CoSi2 (space group Fm-3m), random distribution of interstitial carbon, 12.1 per 100 lattice sites, begun on the site that a learned potential chose by DFT (PBEsol) (remark: the interstitials may not be on their most stable site; the lattice partly rebuilt itself on relaxing; a cell changed shape, which a film might not allow; not fully relaxed) → change in energy per interstitial (if begun instead near sites of Co, with those atoms pushed between the sites) 0.08 eV, change in energy per interstitial (if begun instead on the site that a DFT search chose) -0.20 eV